DFT results

ωB97X-D3(BJ) gives the gas-phase protolysis Ga(CH3)3 + CH3CH2OH → Ga(CH3CH2O)(CH3)2 + CH4 a Ga-C distance (reacting bond in the first reactant) of 1.97 Å, a Ga-C Mayer bond order (reacting bond in the first reactant) of 1.03, a Hirshfeld charge on the Ga in the first reactant of 0.52 e, a H-O distance (reacting bond in the second reactant) of 0.96 Å and a H-O Mayer bond order (reacting bond in the second reactant) of 0.98.

ωB97X-D3(BJ) predicts that the association complex formed by Ga(C₂H₅)(CH₃)₂ and Al(CH₃)₃ in the gas phase before they exchange ligands to yield Ga(CH₃)₃ and Al(C₂H₅)(CH₃)₂ (2S+1 = 1) has a Ga-C distance (bond that the reaction breaks) of 1.98 Å, a Ga-C Mayer bond order (bond that the reaction breaks) of 1.05, a Al-C distance (bond that the reaction breaks) of 2.13 Å, a Al-C Mayer bond order (bond that the reaction breaks) of 0.58, a Ga-C distance (bond that the reaction forms) of 2.18 Å and a Ga-C Mayer bond order (bond that the reaction forms) of 0.55.

ωB97X-D3(BJ) predicts that gaseous GaMe2(hmds) (name: (bis(trimethylsilyl)amido)dimethylgallium) has a Ga-C distance (center to ligand) of 1.967 Å, a Ga-N distance of 1.861 Å, a C-Ga-C angle of 122 degrees and a C-Ga-N angle of 119 degrees.